## activated complex in the gas-phase protolytic reaction between MoO2Br2 and N2H4 that yields MoO2(NH2NH)Br and HBr, 2-step reaction in the singlet state, step 2
ωB97X-D3(BJ) results
interatomic distance R(Mo-Br) for the bond cleaved during the reaction: 4.24 Å
Mayer bond index of the Mo-Br bond that the reaction cleaves: 0.03
interatomic distance R(H-N) for the bond cleaved during the reaction: 1.33 Å
Mayer bond index of the H-N bond that the reaction cleaves: 0.34
r(Mo–N) for the bond made in the reaction: 2.06 Å
Mo–N Mayer BO (bond made in the reaction): 1.20

## AlN (P63mc), recoiling N atom, wurtzite structure, bonded to 4 Al, 192-atom cell at 0 K, kicked along [-0.79 -0.21 1 -0.34], 40° from pointing at a bonded neighbour, on a line that passes 1.2 Å from the Al atom 1.5 Å ahead, one trajectory after a recoil of 29.7 eV
r2SCAN molecular dynamics results
time of maximum potential energy: 58.2 fs
distance of the primary knock-on atom (PKA) from its initial position when the potential energy is highest: 3.38 Å
minimum Al–Al distance reached in the cell: 2.39 Å
shortest Al-N interatomic distance in the supercell during the trajectory: 1.34 Å
minimum N–N distance reached in the cell: 1.23 Å

## beta-Si3N4 (0001) surface, 6.0 NH2/nm² + 6.0 NH/nm², reaction Hf-N-H* + AlCl3 → Hf-N-AlCl2* + HCl (next cycle's ligand exchange; following N-H* + HfCl4 → N-HfCl3* + HCl and then N-HfCl3* + NH3 → N-HfCl2(NH2)* + HCl and then N-HfCl2(NH2)* + NH3 → N-HfCl(NH2)2* + HCl and then N-HfCl(NH2)2* + NH3 → N-Hf(NH2)3* + HCl; the grafted Hf is bonded to one N and two NH2 of the surface), lateral cell area of 1.50 nm²
rev-vdW-DF2//r2SCAN+rVV10 results
remark: not checked against measurements
precursor-state adsorption energy before reaction (negative = bound): -2.90 eV
E_rxn (separated products vs. separated reactants): -1.39 eV
pre-desorption reaction energy, from separated reactants to adsorbed products: -1.83 eV
energy required to desorb the gaseous product: 0.44 eV

## baddeleyite-type HfO2, boron on the hafnium site (B_Hf), q = -1, B relaxed into a vacancy–B_i-like complex, phonon–electron scattering omitted, n_def = 1 × 10^20 cm^-3
PBEsol (partly with r2SCAN force constants) + T-matrix and Boltzmann transport results
remark: the same calculation in r2SCAN missed its lab check on dopants that give free carriers; the defect's scattering is probably a little low; the host's anharmonic force constants fit less well than usual
mode-averaged phonon-defect scattering rate at 1.5 THz with only the interatomic force constants (IFCs) perturbed: 16 ns⁻¹
mode-averaged phonon-defect scattering rate at 2 THz with only the interatomic force constants (IFCs) perturbed: 68 ns⁻¹
mode-averaged phonon-defect scattering rate at 3 THz with only the interatomic force constants (IFCs) perturbed: 99 ns⁻¹
mode-averaged phonon-defect scattering rate at 4 THz with only the interatomic force constants (IFCs) perturbed: 92 ns⁻¹
mode-averaged phonon-defect scattering rate at 6 THz with only the interatomic force constants (IFCs) perturbed: 110 ns⁻¹
mode-averaged phonon-defect scattering rate at 8 THz with only the interatomic force constants (IFCs) perturbed: 120 ns⁻¹

## the reaction Si(CH3)3(N(C(CH3)(NCH3))(CH3))* → Si(CH3)2(N(C(CH3)(NCH3))(CH3))* + CH3* on Ir(111)
harmonic transition-state theory on r2SCAN+rVV10//rev-vdW-DF2 results
remark: the same calculation in rev-vdW-DF2 missed its lab check on barriers
log10(k_f/s⁻¹) at 200 °C: 5.9
log10(k_f/s⁻¹) at 300 °C: 6.9
log10(k_f/s⁻¹) at 400 °C: 7.7
log₁₀(k_−1/s⁻¹), reverse step, per site with θ = 1 for each reacting adsorbate, T = 300 °C: -4.8
common logarithm of the reaction probability per molecule striking the surface from the gas at 300 °C: 0.0

## SiO2 on 3C-SiC(001), Si atom (bonded to 2 O at 1.57 to 1.65 Å and 2 C at 1.87 Å; 0.8 Å into the 3C-SiC from the interface) in a stack
PBEsol ΔSCF on HSE06 geometries results
remark: atoms' shifts narrowly missed their lab check; one small model of the interface; the frozen core made Si's shifts 12% too large in test molecules
core-level Si 2p binding-energy shift (relative to the mean line inside the 3C-SiC): 0.86 eV
initial-state part of the Si 2p shift (relative to the mean line inside the 3C-SiC): 0.29 eV
final-state (screening) part of the Si 2p shift (relative to the mean line inside the 3C-SiC): 0.57 eV

## amorphous In-Ga-Zn oxide (In:Ga:Zn = 10:1:1), O atom (bonded to 4 In; 3.41 Å from the defect) at interstitial H (charge -1; as a hydroxyl; nearest metals Zn at 2.5 Å, In at 2.6 Å, In at 2.6 Å, In at 3.0 Å and In at 3.3 Å)
HSE06 on r2SCAN geometries results
remark: such values missed their lab check; a learned potential made the glass; it may ionize in a larger cell; metals trap two of the electrons, and in HSE06 such forms are almost never as stable as charge +1
oxygen-17 quadrupolar coupling C_Q: -1.97 MHz

## the reaction CCH2CH2CCCHCHC* → CCH2CH2C* + CCHCHC* on Ru(0001)
harmonic transition-state theory on rev-vdW-DF2 results
remark: this method missed its lab check on barriers
log10(k_f/s⁻¹) at 200 °C: 6.0
log10(k_f/s⁻¹) at 300 °C: 7.3
log10(k_f/s⁻¹) at 400 °C: 8.2
log₁₀(k_−1/s⁻¹), reverse step, per site with θ = 1 for each reacting adsorbate, T = 300 °C: 2.7

## SiOCH model surface of methylated a-SiO2 (2.8 Si-CH3/nm², 1.4 OH/nm²), reaction [C4H9O3P]H* + MoO2Cl2 → [C4H9O3P]MoO2Cl* + HCl at a full inhibitor layer of butylphosphonic acid (bound by BuPO3H2 + OH* → PC4H10O3* + H2O; 0.7 per nm²), slab cell with a surface area of 1.45 nm²
rev-vdW-DF2//r2SCAN+rVV10 results
remark: not checked against measurements; one patch of a glass that a learned potential made; the slab may have a lower form
reaction energy including product desorption, relative to the separated reactants: -0.14 eV

## low-density a-InGaZnO4 (ρ = 4.75 g/cm³), O atom (bonded to 3 In and 1 Zn; 3.17 Å from the defect) at an O vacancy holding one H (charge +1; as H on metal; the missing O was bonded to 3 In; nearest metals In at 2.0 Å, In at 2.2 Å, In at 2.3 Å, Ga at 3.2 Å and Zn at 3.6 Å)
r2SCAN results
remark: not checked against measurements; a learned potential made the glass; without the cell's charged background, about 0.2 eV higher per unit of positive charge; with the core hole its sign may differ
initial-state contribution to the O 1s binding energy shift from the average over O atoms in the defect-free film: 0.27 eV
initial-state O 1s core-level shift (CLS) from the same atom's binding energy in the pristine structure: 0.16 eV

## gaseous MoEtCl3, name: trichloro(ethyl)molybdenum
ωB97X-D3(BJ) results
Mo–C distance (center to ligand): 2.056 Å
Mo–Cl distance (center to ligand): 2.241 Å
θ_min(C–Mo–Cl): 103 deg
widest angle at molybdenum between Mo–C and Mo–Cl bonds: 105 deg
smallest Cl–Mo–Cl bond angle: 113 deg
maximum bond angle θ(Cl-Mo-Cl): 116 deg

## amorphous multicomponent oxide with In, Ga and Zn cations in a mole ratio of 5:1:6, Zn atom (bonded to 4 O; 3.83 Å from the defect) at an O vacancy (charge +2; the missing O was bonded to 2 In and 2 Zn; nearest metals Zn at 2.0 Å, Zn at 2.4 Å, In at 2.4 Å, In at 2.7 Å and Zn at 3.0 Å)
r2SCAN results
remark: such values missed their lab check; a learned potential made the glass
electric quadrupole interaction constant C_Q(⁶⁷Zn): -16.5 MHz
EFG asymmetry parameter η: 0.59

## Ta2N (P-3m1), randomly placed B atoms on N sites, 9% of N sites, equivalent to 3.0 per 100 total lattice sites
PBEsol results
typical B–B nearest-neighbor distance: 4.73 Å
typical interatomic distance from boron to the closest nitrogen atom: 3.07 Å
typical interatomic distance from boron to the closest tantalum atom: 2.19 Å
typical N–N nearest-neighbor distance: 3.08 Å
typical interatomic distance from nitrogen to the closest tantalum atom: 2.15 Å
typical Ta–Ta nearest-neighbor distance: 2.95 Å

## Si (Fd-3m), ordered alloy with C on 1 of 16 Si sites, Si15C (F-43m), uncharged cell, stretched in the [111] direction with all other strains free to relax
r2SCAN results
remark: the structure may change to another form before the highest stress
transverse strain along [1-10] at 10.6% tensile strain: -1.4 %
transverse strain along [1-10] at 11.2% tensile strain: -1.4 %
transverse strain along [1-10] at 12.5% tensile strain: -1.6 %
transverse strain along [1-10] at 15% tensile strain: -1.6 %
transverse strain along [1-10] at 17.5% tensile strain: -1.7 %
transverse strain along [1-10] at 18.8% tensile strain: -1.7 %

## H interstitial in amorphous In-Ga-Zn-O (In:Ga:Zn = 1:3:6), 154-atom model no. 3
r2SCAN results
remark: a learned potential made the glass; the activation energy is too high, to judge by measurements
long-range E_m from the lowest-energy site in the +1 charge state: 1.20 eV

## Zr3Pd4 (R-3), relaxed using the r2SCAN functional
PBEsol + Boltzmann transport with a constant mean free path results
remark: the same calculation in r2SCAN missed its lab check
effective carrier density derived from the magnitude of the averaged Hall coefficient at 295 K: 1.78 ×10²² cm⁻³
μ_H/λ at 295 K (mean free path λ in nm): 1.63 cm²/Vs

## the gas-phase reaction Ru(C2H5)Cp(CO) + Si(CH3)(OSiH3)3 → Ru(Si(OSiH3)3)(C2H5)(CH3)Cp(CO), second reactant: a molecular model of a methyl; surface modeled: a low-k organosilicate
transition-state theory with Eckart tunneling on ωB97M-V//ωB97X-D3(BJ) results
remark: not checked against measurements; another of the model's groups binds in the highest saddle, which may lie too low; part of the path wasn't followed, so the barrier may be higher
decadic logarithm of the reaction rate constant in cm³ per molecule per second at 100 °C in the high-pressure limit: -27.0
decadic logarithm of the reaction rate constant in cm³ per molecule per second at 200 °C in the high-pressure limit: -25.0
decadic logarithm of the reaction rate constant in cm³ per molecule per second at 300 °C in the high-pressure limit: -23.6
decadic logarithm of the reaction rate constant in cm³ per molecule per second at 400 °C in the high-pressure limit: -22.6

## bare NiAl(110), O atom (in CO; bonded to C) of reacted Cr(CO)6 (split into C5CrO5 (on Al and Ni) and CO (on Ni)), coverage 1.08 per nm²
RPBE ΔSCF on r2SCAN+rVV10 geometries results
remark: its lab check passed, but had no case like this; other products may be lower
O 1s XPS peak position on a Fermi-referenced binding-energy scale calibrated with one measured line: 532.27 eV

## amorphous WO3 with 4.1 OH/nm² (model of the native oxide on W), reaction O-H* + MoO2Cl2 → O-MoO2Cl* + HCl at a full inhibitor layer of acetic acid (bound by AcOH + OH* → C2H3O2* + H2O; 3.4 per nm²), surface cell area 1.46 nm², p = 10 Pa
transition-state theory on r2SCAN+rVV10 results
remark: not checked against measurements; an unconfirmed saddle; one patch of a glass that a learned potential made; with estimated vibrations
log10 of the site-normalized net reaction rate in s⁻¹ at 250 °C, with competing channels neglected: -6.2
log10 of the site-normalized net reaction rate in s⁻¹ at 400 °C, with competing channels neglected: -5.0
log10 of the site-normalized net reaction rate in s⁻¹ at 550 °C, with competing channels neglected: -4.2

## 3C-SiC, nitrogen on the carbon site next to a carbon vacancy (N_C–V_C), 3C polytype, charge 0, spin 1/2, about Cs symmetry, nucleus: N with 3 Si at 1.79 to 1.80 Å, part of the defect, 3.63 Å from the atom with the most spin
HSE06 results
PAW-sphere p spin population of the atom: -0.004 electrons

## corundum-type Ga2O3, interstitial magnesium (Mg_i)
DD-RSH-CAM results
remark: a further charge may be stable; a lower state may be missing; this method missed its lab check
maximum stable charge state: 2 e
lowest stable charge state: 0.00 e

## short-circuited W(110)/Hf0.5Zr0.5O2(001)/W(110) capacitor with a polar Pca2_1 film, 8 cation planes thick, ordered alloy, bcc W strained to fit the film, abrupt single-domain model, polarization counted from cubic fluorite, with W in place of all the outermost cations and 1 O added for each outermost cation at its top interface, polarized away from the top interface
PBEsol on r2SCAN+rVV10 geometries results
remark: the same calculation in HSE06 missed its lab check; the film became distorted at an interface
electron Schottky barrier height with polarization pointing away from the interface: 1.98 eV
electron barrier Φ_e at the interface with positive bound polarization charge: 1.72 eV
p-type Schottky barrier with polarisation pointing away from the interface: 2.10 eV
Schottky barrier for holes Φ_Bp (P toward the contact): 2.36 eV

## the aqueous cleavage of the Ge-Te bond of GeH2(OH)-TeGeH3 (a cluster model of GeTe) by HBr, 3 further explicit waters, etchant at 1 mol/L, its parts already together, direct path with no adduct
ωB97M-V/SMD//B3LYP-D4 results
remark: this method missed its lab check; the vibrations don't confirm a saddle
overall free-energy barrier ΔG‡ (25 °C, largest climb from the reactants or any earlier minimum): 62.2 kJ/mol
log10 of the per-bond transition state theory rate in s⁻¹ at 25 °C with 1 M preformed etchant complex: 1.9

## gaseous Mo(EtCp)2⁻, doublet, anion of: bis(ethylcyclopentadienyl)molybdenum
ωB97X-D3(BJ) results
Hirshfeld charge on Mo: 0.31 e
Hirshfeld charge on each ethylcyclopentadienyl ligand: -0.65 e
Hirshfeld atomic spin population of molybdenum: 0.83
Hirshfeld spin population on each ethylcyclopentadienyl ligand: 0.09